r2SCAN gives an O atom (bonded to 2 In and 2 Ga; to 1 In and 2 Ga without the defect; 3.27 Å from the defect) at interstitial H (charge -1; as a hydroxyl; nearest metals Ga at 2.5 Å, In at 2.5 Å, In at 2.9 Å, In at 2.9 Å and Ga at 2.9 Å) in a-In-Ga-O (cation ratio In:Ga = 2:1) (remark: not checked against measurements; a learned potential made the glass; metals trap two of the electrons, and in HSE06 such forms are almost never as stable as charge +1; includes a lasting rearrangement of the glass; without the cell's charged background, about 0.2 eV higher per unit of positive charge; with the core hole its sign may differ) an initial-state O 1s binding-energy shift (relative to its element's mean in the defect-free film) of 0.08 eV and an initial-state O 1s binding-energy shift (relative to the same atom without the defect) of 0.21 eV.
r2SCAN predicts that an O atom (bonded to 1 In and 3 Zn; 3.27 Å from the defect) at an O vacancy with one H 4.0 Å away (charge -1; as H on metal; the missing O was bonded to 2 Ga and 2 Zn; the metals nearest to the vacant site are Ga at 1.3 Å, Zn at 1.8 Å, Zn at 2.0 Å, Zn at 3.1 Å and Ga at 3.6 Å) in amorphous mixed oxide of indium, gallium and zinc in the atomic proportions 1:3:6 (remark: not checked against measurements; a learned potential made the glass; metals trap two of the electrons, and in HSE06 such forms are almost never as stable as charge +1; includes a lasting rearrangement of the glass; without the cell's charged background, about 0.2 eV higher per unit of positive charge; with the core hole its sign may differ) has an initial-state O 1s binding-energy shift (relative to its element's mean in the defect-free film) of 0.55 eV and an initial-state O 1s binding-energy shift (relative to the same atom without the defect) of -0.17 eV.